DFT results

DD-r2SCAN predicts that the H-C pair (H_i–C_O) in monoclinic gallia (at the O site with 3 Ga neighbors (average distance 1.91 Å), spin moment 0 μB in the +1 charge state and 1 μB in the 0 charge state, with the +1 charge state in a metastable structure) (remark: a lower electronic state was found; one charge is never the lowest (negative U); the host also self-traps holes; such values missed their lab check) has a vertical emission energy for recombination of a valence band hole with the defect in charge state 0 of 0.63 eV.
transition-state theory on r2SCAN+rVV10 gives the reaction O-H* + POCl3 → O-POCl2* + HCl (first ligand exchange) on hydroxylated α-cristobalite SiO2(101) (single silanols, 4.9 OH/nm²) (in-plane supercell area of 1.63 nm²) (remark: this method missed its lab check on barriers) a log10 of the rate constant (s⁻¹) for reaction from the adsorbed state at 300 °C of -1.7 and a log10 of the rate constant (s⁻¹) for reaction from the adsorbed state at 400 °C of 0.2.
hybrid DFT (HSE06) predicts that I on As's site in Al4Sb3As (P-43m) (an ordered alloy) (remark: a charge may not be stable) has a no-phonon line energy for hole trapping by the defect in charge state +1 of 1.16 eV, a lattice relaxation energy for hole capture by the +1 charge state of 0.57 eV, an average phonon energy ⟨ħω⟩ for hole trapping at a defect of charge +1 of 13 meV, a lower limit of the Huang-Rhys parameter for hole capture at q = +1 of 42.3, a classical hole capture barrier (q = +1) of 0.15 eV and a luminescence peak if a centre of charge +1 captures a hole radiatively of 0.59 eV.
LAK on r2SCAN geometries gives an O atom (bonded to 1 In and 2 Ga at 1.87 to 2.21 Å) in amorphous In-Ga-Zn oxide (In:Ga:Zn = 3:2:1) (defect-free, quenched sample 7) (remark: such values missed their lab check; a learned potential made the glass) a ¹⁷O quadrupolar coupling constant C_Q of 5.30 MHz.
r2SCAN+rVV10//rev-vdW-DF2 predicts that Al(CH3)F adsorbed on Pt(111) (remark: the same calculation in rev-vdW-DF2 missed its lab check; a bond is so stretched that an adsorbate may be little more than its pieces; some starts fell apart, so it may be short-lived) has a formation energy w.r.t. Al(s) + CH4(g) + HF(g) + H2(g) of -3.45 eV.
DFT (r2SCAN) predicts that WC (P-6m2) (WC-type structure, under a constant hydrostatic tension of 2 GPa, in tension along [2-1-10], other stresses relaxed, stress and strain counted from the hydrostatic state) has a σ_true (tension, ε = 1%) of 6.12 GPa, a σ_true (tension, ε = 2.5%) of 14.6 GPa, a σ_true (tension, ε = 5%) of 26.8 GPa, a σ_true (tension, ε = 7.5%) of 37.4 GPa, a σ_true (tension, ε = 10%) of 46.3 GPa and a σ_true (tension, ε = 12.5%) of 53.2 GPa.
LAK on r2SCAN geometries predicts that an O atom (neighbours Ga at 1.83 Å (which has 4 O), Ga at 1.83 Å (2 O), Zn at 2.00 Å (4 O); 2.89 Å from the defect) at an O vacancy holding one H (charge 0; as H on metal; the missing O was bonded to 1 Ga and 2 Zn; nearest metals Zn at 1.6 Å, Zn at 1.8 Å, Ga at 2.2 Å, Zn at 3.3 Å and Ga at 3.3 Å) in low-density amorphous structure of InGaZnO4 at 5.53 grams per cubic centimetre (remark: a learned potential made the glass; this form is never the stable one in HSE06) has a s-channel spin population in the atom's projector augmented-wave sphere of 0.005 electrons and an on-site p spin magnetisation within the PAW radius of 0.075 electrons.
RPBE//rev-vdW-DF2 predicts that SiH3SiH2 on the Si-terminated (110) surface of Mo3Si precovered with 8.9 Cl/nm² (in-plane cell area 1.35 nm²) (remark: the same calculation in rev-vdW-DF2 missed its lab check on clean surfaces; the layer rearranges into a higher form than its reference, and a lower one may exist) has a ΔE_form (ref. SiH4(g) and H2(g)) of 1.91 eV.
RPBE ΔSCF on r2SCAN+rVV10 geometries predicts that a Co atom (in C6H5CoO; bonded to 6 C, and to 3 Al of the surface) of the adsorbed product of the step CoCp(CO)2 → Co(C5H5)(CO)* + CO* on adsorbate-free Al(111) (adsorbate coverage of 0.91 per nm²) (remark: not checked against measurements; the product may have lower forms; less sure for a transition metal in a compound) has a core-level Co 2p3/2 binding-energy shift (relative to Co bonded to 7 C in gaseous CoCp(CO)2, after adding the adsorbate-free surface's work function) of -3.20 eV.
rev-vdW-DF2 gives SiCl4 adsorbed on Si-terminated MnP-structured RhSi(011) (b < a < c) precovered with 12.6 Si nm⁻² (in-plane cell area 1.58 nm²) (remark: the search may have missed a lower arrangement of the layer) a net atoms-in-molecules (AIM) charge of the adsorbate of -0.05 e, a change in surface work function after adsorption of -0.07 eV and a highest unscaled harmonic adsorbate frequency ω_max of 593 cm-1.
LAK on r2SCAN geometries predicts that an O atom (bonded to 4 Zn at 1.93 to 2.08 Å) in amorphous gallium-zinc oxide (1:5 Ga:Zn) (pristine, quenched model 6) (remark: such values missed their lab check; a learned potential made the glass) has a ¹⁷O quadrupolar coupling constant C_Q of -1.97 MHz.
optB86b-vdW predicts that a parallel bilayer of BN sliding from Ab Bc to Ab Ca stacking (under a vertical pressure of 2 GPa, sites lettered from the bottom, anions in capitals) (remark: not checked against measurements) has an ideal interlayer shear strength of 435 MPa.